DFT results

r²SCAN+rVV10 shifted to the HSE06 gap predicts that C6H7ClN2O3 in P21/c has a refractive index at long wavelengths of 1.79, an electronic permittivity of 3.19, a refractive index at 589 nm of 1.84, a birefringence at long wavelengths of 0.399, a birefringence at 589 nm of 0.449 and a Abbe number of 17.

r²SCAN+rVV10 predicts that C16H8Br4I3S12 in P-1 has a formation energy of 0.2 eV per atom.

HSE06 predicts that KBiMgBr6 in P312 has a calculated least direct gap of 4.31 eV, a calculated band gap with spin-orbit coupling of 3.10 eV and a calculated least direct gap with spin-orbit coupling of 3.10 eV.

r2SCAN predicts that L10 MnPd in P4/mmm has a nearest neighbours (Mn–Pd) of 2.71 Å.

r2SCAN predicts that Fe6Ga in R-3m has a magnetisation of 2.13 T and a spin polarisation at Fermi level of -22 %.

r2SCAN predicts that La2MgAl2 in P4/mbm has a mean Bader charge (La) of 1.13 e, a mean Bader charge (Mg) of 0.94 e and a mean Bader charge (Al) of -1.60 e.

r2SCAN predicts that Cs4AgAuF in P21/m has an electrons per atom (filled shells, Cs 5p) of 6.0, a band centre from the Fermi level (filled shells, Cs 5p) of -10.78 eV, an electrons per atom (filled shells, Ag 4d) of 10, a band centre from the Fermi level (filled shells, Ag 4d) of -4.64 eV, an electrons per atom (filled shells, Au 5d) of 10 and a band centre from the Fermi level (filled shells, Au 5d) of -4.22 eV.

r2SCAN predicts that Pd2Pt8Zn in C2/m has a reflectance (450 nm) of 68 %, a reflectance (550 nm) of 73 %, a reflectance (633 nm) of 75 % and a reflectance (650 nm) of 75 %.